tetragonal MoGeSi (space group #123), (110) surface, 6.9 Å thin film / HSE06 / density of states within about 0.2 eV of the Fermi level 0.453 states/eV per atom
Ag2TeS (space group Cmc21), (100) surface, 4.4 Å film / PBEsol / calculated smallest direct gap 1.156 eV